Compound  System  Method  Remark  Core-level Au 4f7/2 binding energy (from the Fermi level, calibrated to one measured line) [eV]  Core-level Au 4f7/2 binding-energy shift (relative to the substrate's own line) [eV]
Au(111) (clean surface)  surface Au atom (bonded to 9 Au, and to Cl of the adsorbate; level with the adsorbate-free surface's top heavy atom; one of 5 alike) beside the adsorbed product of the step MoCl5 → MoCl4* + Cl*, coverage 0.86 per nm²  RPBE ΔSCF on r2SCAN+rVV10 geometries  its lab check passed, but had no case like this; the real surface's full reconstruction is left out; the product may have lower forms  83.59  -0.36